Q: What does r2SCAN meta-GGA give for trigonal Ga₂InP₃ [P3m1] ((0001)-plane biaxial strain: +1.6%)?
A: The lattice strain Δd/d0 of the (0001) planes is -0.764 %.

Q: What does r2SCAN meta-GGA give for CoPdO₂ delafossite ((0001)-plane biaxial strain: +1.2%)?
A: The lattice strain Δd/d0 of the (0001) planes is -0.555 %.

Q: What does HSE06 hybrid DFT give for rhombohedral Ga₄InP₂As₃ [R3m] ((0001)-plane biaxial strain: +2.4%)?
A: The lattice strain Δd/d0 of the (0001) planes is -1.035 %.

Q: What does DFT (PBEsol) give for rhombohedral BiLu₂SbO₆ [R3] ((0001)-plane biaxial strain: -1%)?
A: The lattice strain Δd/d0 of the (0001) planes is 0.277 %.

Q: What does r2SCAN meta-GGA give for rhombohedral GaZnAsS [R3m] ((0001)-plane biaxial strain: +2.25%)?
A: The lattice strain Δd/d0 of the (0001) planes is -1.102 %.

Task: estimate the r2SCAN meta-GGA result for rhombohedral NbLaBa₂O₆ [R3̄] ((0001)-plane biaxial strain: -1.6%).
Answer: lattice strain Δd/d0 of the (0001) planes 1.880 %

Task: estimate the r2SCAN meta-GGA result for HfTi2SiC4 [P3m1] (-0.8% biaxial strain in the (0001) plane).
Answer: lattice strain Δd/d0 of the (0001) planes 0.842 %

Task: estimate the r2SCAN meta-GGA result for trigonal SnGa₂Ni₂ [P3̄m1] ((0001)-plane biaxial strain: -4.5%).
Answer: lattice strain Δd/d0 of the (0001) planes 4.461 %